{"formula": "BPSG oxide with atomic ratios B/Si = 3/14 and P/Si = 2/14 (simulation cell Si₂₈B₆P₄O₇₅)", "case": "reaction P-O + H2O → P-OH + H-O of one molecule with one P-O bond, attack on P with 4 O ligands, at one bond of length 1.58 Å selected for a low TS, leaving O attached to 1 P and 1 Si at 131° relative to the bond", "xc": "rev-vdW-DF2 on r2SCAN+rVV10 geometries", "remark": "barely checked against measurements; the glass is a bond-switching model; other bonds change too; probably about 0.2 eV too low, to judge by coupled cluster on molecules; the highest of 3 saddles; the H passes by way of another atom; a higher saddle may lie on the way", "energy of the transition state with respect to the separated reactants (free molecule and glass) [eV]": 0.74}
{"formula": "bare RuAl(110)", "case": "O atom (bonded to 2 Al and 2 Ru of the surface; one of 2 alike) of reacted O2 (split into 2 × O (on Al and Ru)), coverage 1.00 per nm²", "xc": "PBEsol ΔSCF on r2SCAN+rVV10 geometries", "remark": "its lab check passed, but had no case like this; other products may be lower", "O 1s core-level binding energy (CLBE, Fermi-level reference, aligned to one measured peak) [eV]": 529.95}
{"formula": "gaseous Si(nPr)F3", "case": "name: trifluoro(propyl)silane", "xc": "PBE0-D3(BJ)//ωB97X-D3(BJ)", "remark": "this method's mean absolute error is over its lab check's limit; the ion is at best metastable; a dipole-bound anion wouldn't show in this basis", "adiabatic electron affinity E_ea [eV]": -0.79}
{"formula": "4H-CSi", "case": "interstitial oxygen paired with interstitial oxygen (Oᵢ–Oᵢ), 4H, q = 0, Cs symmetry", "xc": "DFT (r2SCAN)", "d_min(O–C) at the defect [angstrom]": 1.390, "2nd smallest bond length r(O–C) at the defect centre [angstrom]": 1.421, "total magnetic moment (spin contribution) [Bohr magnetons]": 0}
{"formula": "AlNi", "sg": "Pm3̄m", "case": "C atoms randomly occupying interstitial sites, defect-to-lattice-site ratio 2.8:100, initialized at the site selected by a machine-learned force field", "xc": "DFT (PBEsol)", "remark": "the interstitials may not be on their most stable site; many interstitials left their starting site", "density ρ [g/cc]": 5.97, "(V − V_perfect)/V_perfect at equal number of lattice sites (uncertainty ≥ 0.5 pp) [%]": 2.8}
{"formula": "Cl on O's site in amorphous In-Zn oxide (In:Zn = 1:1)", "xc": "DFT (r2SCAN)", "remark": "a learned potential made the glass; not checked against measurements; the sites that gave a value needn't be typical", "site-to-site standard deviation of the oxygen vacancy filling energy (from ½Cl₂, charge 0 → +1, E_F at the conduction band minimum) [eV]": 0.37, "site-to-site standard deviation of the oxygen vacancy filling energy (from ½Cl₂, charge +2 → +1, E_F at the conduction band minimum) [eV]": 0.46}
{"formula": "amorphous In-Ga-Zn-O (In:Ga:Zn = 2:1:1)", "case": "O atom (neighbours Ga at 1.87 Å (which has 4 O), Zn at 1.96 Å (4 O), In at 2.21 Å (6 O), In at 2.59 Å (6 O)), no defects, quench #7", "xc": "LAK ΔSCF on r2SCAN geometries", "remark": "not checked against measurements; a learned potential made the glass", "O 1s chemical shift in binding energy, referenced to the average of all O sites in the defect-free film [eV]": 0.20}
{"formula": "gas-phase reaction Se(NH2)2 → Se(NH2) + NH2", "xc": "a collision-limit estimate on ωB97M-V//PBE0-D3(BJ)", "remark": "not checked against measurements", "log10 of the upper limit to the high-pressure-limit rate constant (s⁻¹) at 200 °C": -6.7, "log10 of the upper limit to the high-pressure-limit rate constant (s⁻¹) at 300 °C": -2.3, "log10 of the upper limit to the high-pressure-limit rate constant (s⁻¹) at 400 °C": 0.8}